Simulation summary

| crystal | symmetry | system | functional | computed bandgap of the photodiode absorber [eV] |
|---|---|---|---|---|
| RhIrSe3 | R-3 | wavelength: 850, thickness: 800, diameter: 10, bias: 2.8, gap: HSE06, bands: hse06 | HSE06, with r2SCAN's spin-orbit correction | 0.62 |
| cristobalite-like GeSe2 | I-42d | - | HSE06, with r2SCAN's spin-orbit correction | 2.31 |
| Li2CdC2N4 | P-3m1 | wavelength: 248, thickness: 2000, diameter: 50, bias: 3, gap: HSE06, bands: semilocal | HSE06, with r2SCAN's spin-orbit correction | 4.24 |
| Ga2CaGe2As2 | R-3m | wavelength: 850, thickness: 1000, diameter: 20, bias: 1, gap: HSE06, bands: hse06 | HSE06, with r2SCAN's spin-orbit correction | 0.55 |
| perovskite SrHfS3 | Pnma | wavelength: 546, thickness: 2000, diameter: 80, bias: 5, gap: HSE06, bands: semilocal | HSE06, with r2SCAN's spin-orbit correction | 2.21 |
| Sn2MgO5 | P-1 | wavelength: 266, thickness: 1000, diameter: 30, bias: 2, gap: HSE06, bands: semilocal | HSE06, with r2SCAN's spin-orbit correction | 3.80 |
| SbSe2 | C2/m | - | HSE06, with r2SCAN's spin-orbit correction | 1.11 |
| Y2MgCS2 | P-3m1 | wavelength: 850, thickness: 600, diameter: 5, bias: 1.2, gap: HSE06, bands: hse06 | HSE06, with r2SCAN's spin-orbit correction | 1.18 |